First-principles data

Task: estimate the DFT (r2SCAN) result for Mg2Cd3HgTe6 [P3m1] (remark: doubtful).
Answer: lattice thermal conductivity across the c axis at 300 K 2.699 W/(m K)